First-principles data

When O-vacancy defect near the interface of an amorphous Al<sub>2</sub>O<sub>3</sub> film on amorphous InGaZn<sub>4</sub>O<sub>7</sub> (d = 1.0 Å from interface 1 into a-InGaZn<sub>4</sub>O<sub>7</sub>, first shell 1 Al / 2 Ga / 1 Zn) is calculated with DFT-r2SCAN (remark: one site in one model; one charge is only metastable; the glass itself may hold the carrier; not converged with the cell's size; a lower structure may be missing; the same calculation in HSE06 missed its lab check), the (+2/+1) charge transition level above the a-InGaZn<sub>4</sub>O<sub>7</sub> VBM is 2.24 eV and the (+2/0) charge transition level above the a-InGaZn<sub>4</sub>O<sub>7</sub> VBM is 1.68 eV.